{"formula": "a-InGaZnO4 (cooling rate 270 K/ps)", "case": "In atom (bonded to 6 O; to 5 O without the defect; 3.96 Å from the defect) at interstitial H (charge +1; as a hydroxyl; nearest metals Ga at 2.4 Å, Zn at 2.6 Å, Ga at 2.6 Å, In at 2.7 Å and In at 2.7 Å)", "xc": "r²SCAN", "remark": "not checked against measurements; a learned potential made the glass; without the cell's charged background, about 0.2 eV higher per unit of positive charge; with the core hole its sign may differ", "initial-state In 1s binding-energy shift (relative to its element's mean in the defect-free film) [eV]": -0.34, "initial-state In 1s binding-energy shift (relative to the same atom without the defect) [eV]": -0.41}
{"formula": "NHN adsorbed on Mo(321)", "xc": "rev-vdW-DF2", "remark": "this method missed its lab check", "formation energy (against NH3(g) and H2(g)) [eV]": -0.04}
{"formula": "substrate-free HfO2 film 5 cation layers thick, cut parallel to the (101) plane of the monoclinic P21/c crystal", "case": "before adsorption", "xc": "one-shot HSE06 on r2SCAN+rVV10 orbitals and geometries", "remark": "not checked against measurements", "surface energy (mean of both faces) [J/m²]": 1.67, "energy relative to the bulk monoclinic (P21/c) phase [meV per cation]": 850.5}
{"formula": "amorphous phase of In-Ga-Zn-O with 1:3:6 cation stoichiometry", "case": "O atom (neighbours Ga at 1.83 Å (which has 3 O), Zn at 2.04 Å (4 O), Zn at 2.12 Å (4 O), Zn at 2.21 Å (3 O); 2.49 Å from the defect) at an O vacancy (charge 0; the missing O was bonded to 1 Ga and 3 Zn; nearest metals Zn at 1.4 Å, Zn at 1.6 Å, Zn at 2.0 Å, Ga at 2.5 Å and Zn at 2.9 Å), smeared by 1 eV, energy axis anchored to the peak position measured for ZnO", "xc": "r2SCAN with half a core hole", "remark": "not checked against measurements; a learned potential made the glass", "peak cross-section of the O K-edge absorption (1st of 4 peaks) [Mb]": 1.07, "peak cross-section of the O K-edge absorption (2nd of 4 peaks) [Mb]": 0.90, "peak cross-section of the O K-edge absorption (3rd of 4 peaks) [Mb]": 0.77, "peak cross-section of the O K-edge absorption (4th of 4 peaks) [Mb]": 0.52}